With PBEsol, we obtain for hexagonal CPbV₂ (P6₃/mmc, #194) (on the lattice of V2CSn) (remark: without LO-TO splitting) a highest-frequency Γ mode without LO–TO splitting of 729 cm⁻¹.